Computed values

formula & space group & system & theory & DC dielectric constant specified in the AMSET settings & effective polar optical phonon energy ħω_po [meV] \\
\hline
CsLuO2 & P21/m & temperature: 300, carriers: holes, doping: 19 & phonons at Γ and the response to a field (r²SCAN+rVV10) & 13.8 & 51 \\